Calculated properties

At the LDA on r2SCAN+rVV10 geometries level, a free-standing (101) film of 6 cation layers cut from tetragonal (P42/nmc) HfO2 (indexed on a 3.6 × 3.6 × 5.2 Å cell, with 2 H2O taken up on each face, doped with 2 N for O and 1 O vacancy per 45 Å² cell, dopants in the outermost cation layer at the face with the lower vacuum level before doping) (remark: not checked against measurements; the doped film is only metastable) shows a solution energy with NH3 consumed and H2O released of 1.687 eV per N. At the HSE level, Zn on Hf's site near the interface of amorphous HfO2 on amorphous InGa3Zn2O8 (1.7 Å into the amorphous HfO2 from interface 1, at a site bonded to 6 O) (remark: one site in one model) shows a net spin magnetic moment in charge state -1 of 1 μB, a Zn–O bond length, the shortest bond of the Zn atom, in charge state -1 of 1.972 Å, an IAO charge of the Zn atom, charge state -1 of 1.51 e and a peak single-atom spin from Hirshfeld population analysis, on O, in the -1 charge state of 0.71 μB. At the r2SCAN+rVV10 on rescaled r2SCAN geometries level, the V_Os–P complex in cubic OsAl [Pm-3m, No. 221] (7 Os and 4 Al around P, one Al hop giving V_Al + Al_Os, vacancy E_f included, relative to P in P2(g) and removed Os in its elemental phase) (remark: not checked against measurements) shows an energy of solution ΔE_sol (ZPE not included) of -0.79 eV and an impurity solution energy after r2SCAN zero-point correction of -0.76 eV. At the r2SCAN+rVV10 level, one triplet O2 molecule in amorphous La2Si2O7 (at one cell's bottleneck, in a ring of 2 La, 2 Si and 4 O atoms, centred 2 Å from the nearest atom of the undisturbed glass, closest contact O to O 2.37 Å, at the transition state) (remark: a learned potential made the glass; bonds of the glass change; the search can miss sites where the gas takes an electron or reacts; a lower path may be missing) shows a largest harmonic wavenumber of the guest species with the host immobilized of 1430 cm-1, a 2nd highest guest harmonic frequency in the frozen-host approximation of 350 cm-1, an ω_harm of the guest (3rd highest mode, fixed host) of 290 cm-1, a 4th highest harmonic vibrational wavenumber of the guest in the rigid glass of 250 cm-1 and a 5th highest harmonic vibrational wavenumber of the guest in the rigid glass of 230 cm-1. According to r2SCAN+rVV10//rev-vdW-DF2, CH3NCH2 adsorbed on Si-terminated Mo5Si3(110) (remark: the same calculation in rev-vdW-DF2 missed its lab check on binding energies) has a ΔG_ads (harmonic approximation, 200 °C, 10 Pa) of -1.02 eV, a ΔG_ads (harmonic approximation, 300 °C, 10 Pa) of -0.73 eV and a ΔG_ads (harmonic approximation, 400 °C, 10 Pa) of -0.44 eV. According to HSE, a Fe atom occupying a Hf lattice site (FeHf) in hafnon (hafnium silicate) (charge -1, spin 5/2, about D2d symmetry, nucleus: Si with 4 O at 1.62 to 1.63 Å, 3.56 Å from the atom with the most spin, mean of 4 alike) has a local spin population from Voronoi analysis of 0.005 electrons, a site-projected net spin of s character (PAW sphere) of 0.001 electrons, a net p-electron spin within the atom's projector augmented-wave sphere of 0.003 electrons and an integrated d spin density inside the atomic PAW sphere of 0.002 electrons. According to DD-PBE0 on HSE06 geometries, vanadium (V, which isn't a vacancy) on Si's site next to interstitial C in 4H-SiC [P63mc] (4H polytype, charge 0, spin 1/2, on the quasi-cubic site of Si, about Cs symmetry, nucleus: Si with 4 C at 1.85 to 1.89 Å, 3.33 Å from the atom with the most spin, mean of 2 alike) (remark: the isotropic part lacks core polarization) has a Fermi-contact hyperfine coupling a for silicon-29 of -74.2 MHz and a ²⁹Si anisotropic HFCC A_aniso (A∥ = A_iso + 2A_aniso) of -7.97 MHz. According to r²SCAN, Rh2Si [Pnma] (Co2Si-type structure, axes b < a < c, in tension along [001], other stresses relaxed) has a transverse strain ε_⊥ orthogonal to [100] and the load under an applied tensile strain of 1% of -0.2 %, a transverse strain ε_⊥ orthogonal to [100] and the load under an applied tensile strain of 2.5% of -0.5 %, a transverse strain ε_⊥ orthogonal to [100] and the load under an applied tensile strain of 5% of -1.2 %, a transverse strain ε_⊥ orthogonal to [100] and the load under an applied tensile strain of 7.5% of -2.1 %, a transverse strain ε_⊥ orthogonal to [100] and the load under an applied tensile strain of 10% of -3.1 % and a transverse strain ε_⊥ orthogonal to [100] and the load under an applied tensile strain of 12.5% of -4.4 %. According to rev-vdW-DF2, the reaction Al(C2H5)Cl* → AlCl* + C2H5* on Al/Cu-terminated η2-CuAl(001) (axes b < c < a) (remark: this method puts whole depositions too far uphill) has a ΔE of reaction with adsorbates at infinite separation of 0.00 eV. At the PBEsol on HSE06 geometries level, Be on Ga's site next to Mg on Ga's site in beta-Ga2O3 [C2/m] (charge -1, spin 1/2, on the Ga site with 4 O at a mean 1.84 Å and the Ga site with 6 O at a mean 2.00 Å, about C1 symmetry, nucleus: Be with 4 O at 1.63 to 1.73 Å, part of the defect, 1.73 Å from the atom with the most spin) shows an isotropic part of the beryllium-9 hyperfine coupling tensor of 2.69 MHz, a dipolar hyperfine coupling constant T of ⁹Be (A∥ = a_iso + 2T) of -0.82 MHz, a ⁹Be quadrupole coupling constant of 0.56 MHz and a local spin population from Voronoi analysis of -0.006 electrons. According to LAK ΔSCF on r2SCAN geometries, an O atom (neighbours Ga at 1.82 Å (which has 4 O), Ga at 1.89 Å (5 O), Ga at 1.94 Å (5 O); 3.33 Å from the defect) at interstitial H (charge -1; as H on metal; nearest metals Zn at 1.7 Å, Ga at 1.7 Å, Ga at 2.6 Å, Ga at 2.6 Å and Ga at 3.3 Å) in amorphous Ga-Zn-O with Ga:Zn = 5:1 (remark: not checked against measurements; a learned potential made the glass; usually not the lowest form at this charge; without the cell's charged background, about 0.2 eV higher per unit of positive charge) has an O 1s chemical shift in binding energy, referenced to the average of all O sites in the defect-free film of -0.47 eV. According to PBE0-D3(BJ)//ωB97X-D3(BJ), the gas-phase ion-pair formation e⁻ + Sb(OH)(OiPr)2 → Sb(OiPr)2⁺ + OH⁻ + e⁻ (remark: not checked against measurements) has a thermochemical onset at 0 K of 8.81 eV. According to r2SCAN ΔSCF, a Hf atom occupying an Al lattice site neighboring a Ge atom occupying an Al lattice site (HfAl–GeAl) in α-alumina [R-3c, No. 167] (charge 0, atom: Hf with 6 O at 2.04 to 2.12 Å and 1 Ge at 2.56 Å, part of the defect) (remark: such values missed their lab check, which had only other elements; the frozen core may make Hf's shifts 10 to 20% too large) has a ΔE_B(Hf 4f) relative to Hf_Al (q = +1) of -1.72 eV, an initial-state contribution to the Hf 4f core-level shift relative to substitutional Hf on the Al site in charge state +1 of -1.35 eV and a final-state relaxation contribution to the Hf 4f BE shift (reference: Hf on the Al sublattice at charge +1) of -0.37 eV. According to r²SCAN, polar orthorhombic (Pca21) Hf0.75Zr0.25O2 with Mg on 3.12% of the cation sites and compensating vacancies on 1.56% of the O sites (stress-free, one quasi-random Hf23Zr8MgO63 cell) (remark: not checked against measurements) has a mean optical dielectric constant of 4.72. According to r2SCAN + T-matrix and Boltzmann transport, a Cd atom occupying a Si lattice site (CdSi) in zinc-blende Ge0.5Si0.5 [F-43m, No. 216] (ordered model, q = -2, n_def = 1×10²⁰ cm⁻³, without phonon-carrier scattering) (remark: this method missed its lab check on dopants that give free carriers; the real, disordered material conducts heat much less well) has a reduction in lattice thermal conductivity at room temperature of 68 % and a 300 K thermal resistivity rise due to defects of 17 m K/kW. According to B3LYP-D4/C-PCM, the second intermediate in the aqueous oxidation of the In-As bond of In(OH)2(H2O)-AsH2 (a cluster model of InAs) by H2O2 with H3O⁺ (3 further explicit waters, etchant at 1 mol/L, its parts already together, multistep oxidation; at this point: with the bond whole and a new group other than water on the metal after the oxidant has split) has a r(In–As_leaving) of 2.788 Å. At the r²SCAN level, Cu on Si's site near the interface of pseudomorphic Si0.75Ge0.25 on Si(001) (2.0 Å into the Si from interface 1, at a site bonded to 4 Si, Fermi level at the VBM of Si0.75Ge0.25, against fcc Cu and Si) (remark: one site in one model; not checked against measurements) shows a formation energy (q = +1) of 2.48 eV, a formation energy (q = 0) of 2.33 eV, a formation energy (q = -1) of 2.42 eV and a formation energy (q = -2) of 2.91 eV. At the rev-vdW-DF2 with HSE06 band edges level, Rh on Mg's site in MgZn3Se4 [P-43m] (an ordered alloy, with the pure elements as reservoirs) (remark: not checked against measurements) shows a formation energy for E_F in the middle of the band gap of 3.82 eV and an equilibrium charge state for a mid-gap Fermi level of 0.00 e. According to DD-r2SCAN, an Ag atom occupying an In lattice site (AgIn) in zinc-blende indium phosphide [F-43m, No. 216] (overall spin moment 2 μB when the defect charge is 0, 1 μB when it is -1) (remark: such values missed their lab check) has an emission bandwidth at 0 K for electron capture by a center of charge 0 of 0.11 eV and an emission FWHM at 0 K for hole capture in charge state -1 of 0.10 eV. At the r²SCAN level, a silicon vacancy close to the Si(001)/Si3N4 interface (2.5 Å from interface 1 into the Si, bonded to 4 Si atoms) (remark: one site in one model; includes a wider rearrangement of the stack; the carrier is trapped on other atoms nearby; its rebonding leaves an atom further out short of a bond; not converged with the cell's size; the same calculation in HSE06 missed its lab check) shows a U_eff (q = +1) of 0.80 eV, a U_eff (q = 0) of 0.19 eV and a U_eff (q = -1) of 0.40 eV. At the DD-r2SCAN level, a La atom occupying a Hf lattice site (LaHf) in ordered Hf0.5Zr0.5O2 [Pc, No. 7] (overall spin moment 3 μB when the defect charge is +2, 2 μB when it is +1) (remark: the same atoms are lower as another defect; the spin is unsure; the host also self-traps holes; from an extrapolated curve; such barriers missed their lab check, and real ones can be far lower) shows a classical h⁺ capture barrier (CCD curve crossing, q_initial = +1) of 0.03 eV and an E_b (Marcus), hole capture, q = +1 of 0.03 eV. According to ωB97X-D3(BJ), gaseous TiCl3(Me-amd) (name: trichloro(N,N'-dimethylacetamidinato)titanium) has a shortest center-to-ligand Ti-Cl distance of 2.177 Å, a longest center-to-ligand Ti–Cl distance of 2.231 Å, a shortest center-to-ligand Ti-N distance of 2.020 Å, a longest center-to-ligand Ti–N distance of 2.056 Å, a min ∠Cl-Ti-Cl of 98 degrees and a widest Cl–Ti–Cl angle of 111 degrees. At the ωB97M-V/C-PCM//B3LYP-D4 level, the aqueous cleavage of the Si-O bond of SiF3-OSiH3 (a cluster model of SiO2) by HF (1 further explicit water, etchant at 1 mol/L, associative path) (remark: this method missed its lab check; the change with temperature is unreliable) shows a log10 of the pseudo-first-order Eyring rate constant per bond in s⁻¹ at 80 °C and 1 mol/L etchant of -0.6. According to GGA-PBEsol, polar orthorhombic (Pca21) Hf0.5Zr0.5O2 with Ca on 3.12% of the cation sites and Ta on 6.25% of the cation sites (stress-free, one quasi-random Zr15Hf14Ta2CaO64 cell) has a mean static k value at fixed strain of 24.7, an ε_a at fixed strain (static, long axis) of 21.8, a clamped static relative permittivity along b of 27.4 and a static relative permittivity ε_r along the polar c-axis at constant strain of 24.9.